Computed values

DFT-PBEsol run on Ir4Ga3Si (space group Im-3m) finished: mass density = 15.36 g/cm^3, ⟨dNN⟩ = 2.605 Å, a-axis length = 6.015 Å, mean distance d_avg of the 8 nearest atoms from the Si site = 2.605 Å